Computed values

At the r²SCAN+rVV10 level, the ligand transfer F* + SiCl4 → Cl* + SiFCl3, which hands Cl to a top Al atom (originally bonded to 5 F) on (11-20)-oriented α-AlF3 (1.39 nm² cell) shows a new chlorine–aluminum bond length in the product of 2.10 Å.